BiHBr2 (P63/mmc) by CAM-B3LYP => computed band gap E_g 3.92 eV
Fr2NbOF5 (I4mm) by PET-MAD-S 1.6 (machine-learned potential) => mean atomic volume 24.0 A^3/atom
Ag2ZnGeS4 (I-42m) by r2SCAN50 => computed band gap E_g 4.53 eV; vs observed: band gap = 2.5 eV (tetragonal)
Li3YAs2 (P-3m1) by r2SCAN meta-GGA => formation energy from the elements -1.17 eV per atom
Tl2ZnGeS4 (I-42m), on the lattice of Tl2CdGeS4 by r2SCAN meta-GGA (remark: doubtful) => average ε_∞ 6.665, mean long-wavelength refractive index 2.582
PdAu2Zn2 (R-3m), at 6 GPa by vdW-DF-cx => electronic DOS in a window of about ±0.2 eV centered on the Fermi energy 0.215 states/eV per atom
BeCd2Zn5S8 (R3m) by HSE06 hybrid DFT => ρ_calc 4.128 g/cc, average nearest-neighbor distance ⟨d_NN⟩ 2.323 Å, lattice constant a 3.857 Å, cell parameter along the c axis 76.55 Å, mean S-site bond distance (CN = 4) 2.376 Å
In5PSb4 (R3m), -3% biaxial strain in the (0001) plane by r2SCAN meta-GGA => electronic DOS in a window of about ±0.2 eV centered on the Fermi energy 0.034 states/eV per atom, strain-induced change in total energy 19.23 meV/atom, average in-plane stress (σ_xx + σ_yy)/2 (tensile > 0) -3.215 GPa
LaAg2Al2 (I4/mmm), +1% uniaxial strain along [110] by DFT-LDA => mean atomic volume 20.4 A^3/atom
CuIn2 (P4/nmm), on the lattice of AuIn2 by r2SCAN+SOC => electronic DOS in a window of about ±0.2 eV centered on the Fermi energy 0.408 states/eV per atom
Mg2BeHgS4 (R3m) by DFT (PBEsol) => bulk modulus 63 GPa
MgCu2Sn (Fm-3m) by HSE06 hybrid DFT => electronic DOS in a window of about ±0.2 eV centered on the Fermi energy 0.211 states/eV per atom, average v_F 9.915 10⁵ m/s
GaCl2I (C2/m), at 1.5 GPa by rVV10 (remark: without LO-TO splitting) => ω_max(Γ) 388 cm-1
AuCu2Al (Pmmm) by DFT (PBEsol) => bulk modulus 151 GPa
BaMn2BiAs (I4mm) by SevenNet-0 (machine-learned potential) (remark: not the ground state) => lowest Γ-point phonon frequency excluding acoustic modes (imaginary reported as negative) 51.59 cm-1
SrSnBr6 (Fm-3m) by DFT (PBEsol) => Poisson's ratio ν_H in the Hill approximation 0.371
Ba3MgN2O (P4/mmm) by r2SCAN meta-GGA => formation energy from the elements -1.14 eV per atom
Pt5Ni (Amm2) by DFT-LDA => electronic DOS in a window of about ±0.4 eV centered on the Fermi energy 1.732 states/eV per atom, spin polarization near the Fermi level -15.08 %, largest local spin magnetic moment μ_spin 0.615 Bohr magnetons
Na2SiSeO6 (R3), +0.75% biaxial strain in the (11-20) plane by G0W0+BSE => ground-state direct-exciton binding energy 1.564 eV, energy of the lowest optically active exciton 5.223 eV, real part of the complex refractive index at 589 nm with excitonic effects 1.801
Cs2CuAuBr6 (I4/mmm) by DFT (PBEsol) => Debye temperature Θ_D from the average sound velocity 132.5 K
MgCdSe2 (P-4m2) by HSE06 hybrid DFT => computed band gap E_g 2.33 eV
ScZrRu2 (P4/mmm) by HSE06 hybrid DFT => computed band gap E_g 0.00 eV
La10MgCd (I4/mmm) by MACE-MPA-0 (machine-learned potential) => lowest Γ-point phonon frequency excluding acoustic modes (imaginary reported as negative) 41.75 cm-1
Lu2C3N6 (R-3c) by r2SCAN meta-GGA => low-frequency dielectric constant 8.4
Hg2ZnSSe2 (Cm) by TPSSh => mean atomic volume 26.3 A^3/atom
Ti2ZnSi (P4/mmm) by SevenNet-0 (machine-learned potential) => mean atomic volume 14.7 A^3/atom
Nb2Ni3Co (R-3m) by MACE-MPA-0 (machine-learned potential) (remark: without LO-TO splitting) => ω_max(Γ) 359 cm-1
CdHg3S4 (R3m), at 0.5 GPa by r2SCAN meta-GGA => lowest Γ-point phonon frequency excluding acoustic modes (imaginary reported as negative) 19.27 cm-1
Ti2MoRu (Fm-3m) by HSE06 hybrid DFT => electronic DOS in a window of about ±0.2 eV centered on the Fermi energy 0.753 states/eV per atom, average v_F 5.889 10⁵ m/s
InSn (P4/mmm) by r2SCAN meta-GGA => mean atomic volume 26.9 A^3/atom
K2Tl3InBr6 (C2), +1.5% biaxial strain in the (001) plane by r2SCAN meta-GGA => maximum first-shell bond length around bromine 3.387 Å, perpendicular strain ε_⊥ along the (001) normal -2.199 %
LiYTe2 (P-3m1) by PET-OMat-S (machine-learned potential) => bulk modulus 30 GPa